## ordered Rb₂S₀.₅Se₀.₅ (P4/mmm, No. 123)
r2SCAN results
remark: doubtful
hole mass (harmonic mean over directions): 2.898 m_e

## Al₂In₄P₃As₃ (R3, No. 146)
MS0 results
hole mass (harmonic mean over directions): 0.192 m_e

## ZnAgPS₂O₂ (C2, No. 5)
WC results
hole mass (harmonic mean over directions): 0.820 m_e
shear modulus (Hill average): 14.12 GPa
Young's modulus (Hill average): 38.50 GPa
highest zone-centre vibration of the computed cell: 981.5 cm⁻¹
energy of mixing from AgZnPO4 and AgZnPS4 in the I-4 structure: 12.75 meV/atom
Poisson's ratio (Hill average): 0.364

## Al5As2Sb3 (Cm)
vdW-DF2 results
hole mass (harmonic mean over directions): 0.196 m_e